Crystal  Symmetry  System  Method  Remark  Result
W5Ag  Cmmm  +2% biaxial strain in the (001) plane  BEEF-vdW  -  density of electronic states g(E) within roughly 0.2 eV on either side of the Fermi level 0.944 states/eV per atom; ΔE vs. the undeformed cell 16.58 meV atom⁻¹; mean in-plane stress (negative in compression) 7.565 GPa
ThCr2Si2-type SrCo2Si2  -  -  WC  -  density of electronic states g(E) within roughly 0.2 eV on either side of the Fermi level 0.437 states/eV per atom
CaCuO2  P4/mmm  -2% uniaxial strain along [100]  HSE06  -  density of electronic states g(E) within roughly 0.2 eV on either side of the Fermi level 0.139 states/eV per atom; ΔE vs. the undeformed cell 2.906 meV atom⁻¹; uniaxial tensile stress (negative in compression) -4.158 GPa
MnCo5Sb  P4/mmm  -  r²SCAN  doubtful: it relaxed to a cell whose proportions differ from the given one's by over 8%  density of electronic states g(E) within roughly 0.2 eV on either side of the Fermi level 0.719 states/eV per atom; electron spin polarization in an energy window around EF -49.16 %; elastic stiffness constant C11 127.0 GPa; elastic stiffness constant C12 157.5 GPa; elastic stiffness constant C13 106.5 GPa; elastic stiffness constant C33 209.9 GPa
Ta3In  Pm-3n  -  HSE06  -  density of electronic states g(E) within roughly 0.2 eV on either side of the Fermi level 1.190 states/eV per atom
SrMgPd2Ga  I-4m2  -  vdW-DF3-opt2  -  density of electronic states g(E) within roughly 0.2 eV on either side of the Fermi level 0.460 states/eV per atom
NbZr3N4  Pmmm  -  PBEsol  -  density of electronic states g(E) within roughly 0.2 eV on either side of the Fermi level 0.353 states/eV per atom
YRhCoP2  I-4m2  -  MS-PBEl  not the ground state  density of electronic states g(E) within roughly 0.2 eV on either side of the Fermi level 0.339 states/eV per atom; electron spin polarization in an energy window around EF 12.79 %; highest spin magnetic moment among all atomic sites 1.124 Bohr magnetons
Zr2VAuN  P4/mmm  -  WC  -  density of electronic states g(E) within roughly 0.2 eV on either side of the Fermi level 0.764 states/eV per atom
TiAuB  P-3m1  -  PBEsol  -  density of electronic states g(E) within roughly 0.2 eV on either side of the Fermi level 0.426 states/eV per atom; Hill-averaged shear modulus GH 90.08 GPa; VRH-averaged elastic modulus E 231.9 GPa; elastic stiffness constant C11 322.1 GPa; elastic stiffness constant C12 94.65 GPa; elastic stiffness constant C13 122.9 GPa
Nb6WZn  I4/mmm  -  WC  -  density of electronic states g(E) within roughly 0.2 eV on either side of the Fermi level 1.098 states/eV per atom
Ru2NiAl3  P-3m1  at 2.5 GPa  HSE06  -  density of electronic states g(E) within roughly 0.2 eV on either side of the Fermi level 0.179 states/eV per atom
InGa3PSb3  P3m1  uniaxial [1-100] strain of -3%  mBEEF  -  density of electronic states g(E) within roughly 0.2 eV on either side of the Fermi level 0.066 states/eV per atom
TiP-type ZrAs  P63/mmc  +3.6% shear deformation between [11-20] and [0001]  PBEsol  -  density of electronic states g(E) within roughly 0.2 eV on either side of the Fermi level 0.302 states/eV per atom; ΔE vs. the undeformed cell 9.737 meV atom⁻¹; stress in shear 4.353 GPa
CdCo3Ge2  P6/mmm  -  PBEsol  -  density of electronic states g(E) within roughly 0.2 eV on either side of the Fermi level 0.891 states/eV per atom; Hill-averaged shear modulus GH 80.05 GPa; VRH-averaged elastic modulus E 205.6 GPa; elastic stiffness constant C11 262.5 GPa; elastic stiffness constant C12 107.6 GPa; elastic stiffness constant C13 107.6 GPa
BaSrPdGa  R3m  at 2 GPa  LDA  -  density of electronic states g(E) within roughly 0.2 eV on either side of the Fermi level 0.988 states/eV per atom; average Fermi velocity 3.209 10⁵ m/s
Sc3As2  R-3m  -  r2SCAN+D3(BJ)+SOC  -  density of electronic states g(E) within roughly 0.2 eV on either side of the Fermi level 0.787 states/eV per atom
LaZn3In  I4mm  -  optB88-vdW  -  density of electronic states g(E) within roughly 0.2 eV on either side of the Fermi level 0.460 states/eV per atom; Hill-averaged shear modulus GH 35.48 GPa; VRH-averaged elastic modulus E 91.08 GPa; elastic stiffness constant C11 126.4 GPa; elastic stiffness constant C12 26.12 GPa; elastic stiffness constant C13 56.88 GPa
TlNiF6  R-3  -  r²SCAN  -  density of electronic states g(E) within roughly 0.2 eV on either side of the Fermi level 0.361 states/eV per atom; electron spin polarization in an energy window around EF 100 %; highest spin magnetic moment among all atomic sites 0.943 Bohr magnetons
CaRhN  P4/mmm  -  rev-vdW-DF2  -  density of electronic states g(E) within roughly 0.2 eV on either side of the Fermi level 0.464 states/eV per atom; average Fermi velocity 6.266 10⁵ m/s
Zr3TaN  Pm-3m  at the lattice parameters of Ti3TaN  SG4  -  density of electronic states g(E) within roughly 0.2 eV on either side of the Fermi level 0.481 states/eV per atom
MoIn4  Im-3m  -  LDA  -  density of electronic states g(E) within roughly 0.2 eV on either side of the Fermi level 0.102 states/eV per atom
BaLaTe2  R-3m  +2% biaxial strain parallel to (0001)  HSE06  -  density of electronic states g(E) within roughly 0.2 eV on either side of the Fermi level 0.443 states/eV per atom; average Fermi velocity 5.874 10⁵ m/s; ΔE vs. the undeformed cell 5.360 meV atom⁻¹; mean in-plane stress (negative in compression) 1.073 GPa
BaAuGaSn2  I4mm  -  r²SCAN  -  density of electronic states g(E) within roughly 0.2 eV on either side of the Fermi level 0.322 states/eV per atom; direction-averaged Drude plasma frequency 5.083 eV; ħω_p,ab 5.681 eV; intraband plasma energy for polarisation parallel to the c axis 3.598 eV; directionally averaged resistivity–mean free path product 17.64 10⁻¹⁶ Ω m²; basal-plane ρλ 14.32 10⁻¹⁶ Ω m²
C5Ge2Si3  Imm2  -  SG4  -  density of electronic states g(E) within roughly 0.2 eV on either side of the Fermi level 0.307 states/eV per atom
BaCuAlSi2  I-4m2  -  HSE12s  -  density of electronic states g(E) within roughly 0.2 eV on either side of the Fermi level 0.171 states/eV per atom
KAgAsCl6  C2  -  LDA  doubtful: the average over energy may be far from the value at the Fermi level itself, and can even change the other way  density of electronic states g(E) within roughly 0.2 eV on either side of the Fermi level 0.576 states/eV per atom
Hf2ZrCuN  P4/mmm  on the lattice of Hf2ZrAgN  r2SCAN+SOC  -  density of electronic states g(E) within roughly 0.2 eV on either side of the Fermi level 0.437 states/eV per atom
ZrMgSi  P-6m2  -  r²SCAN  -  density of electronic states g(E) within roughly 0.2 eV on either side of the Fermi level 0.271 states/eV per atom; average Fermi velocity 4.386 10⁵ m/s; direction-averaged Drude plasma frequency 2.900 eV; ħω_p,ab 2.446 eV; intraband plasma energy for polarisation parallel to the c axis 3.641 eV; directionally averaged resistivity–mean free path product 30.54 10⁻¹⁶ Ω m²
NbWSbP  Imm2  -  r²SCAN  -  density of electronic states g(E) within roughly 0.2 eV on either side of the Fermi level 0.406 states/eV per atom; average Fermi velocity 4.856 10⁵ m/s; direction-averaged Drude plasma frequency 3.985 eV; directionally averaged resistivity–mean free path product 17.09 10⁻¹⁶ Ω m²
Zr3RhIn3Ge2  P-62m  -  MS-PBEl  -  density of electronic states g(E) within roughly 0.2 eV on either side of the Fermi level 0.835 states/eV per atom
Zr2IrCo3  R-3m  -  r²SCAN  -  density of electronic states g(E) within roughly 0.2 eV on either side of the Fermi level 1.135 states/eV per atom